Calculated properties

At the transition-state theory on optB88-vdW//r²SCAN+rVV10 (no better than guessing on published processes) level, the initial uptake of HfI4 after the inhibitor 3-hexyne (100 Pa; a layer with a one-molecule gap in each cell wherever it stays) on clean Cu(111) vs. amorphous SiO2 with 4.1 OH/nm² (precursor pressure of 10 Pa) (remark: r2SCAN+rVV10 missed its lab check on sticking probabilities; first steps on ideal surfaces, not a film's selectivity; one patch of a glass that a learned potential made; the reference surface relaxed to a lower form; the slab has a lower form; this approach missed its lab check on selectivity; uptake on Cu(111) may be too high) shows a lg of the substrate-to-substrate uptake rate ratio, Cu(111) divided by SiO2, T = 150 °C of 0.0, a lg of the substrate-to-substrate uptake rate ratio, Cu(111) divided by SiO2, T = 250 °C of 0.0 and a lg of the substrate-to-substrate uptake rate ratio, Cu(111) divided by SiO2, T = 350 °C of -0.8.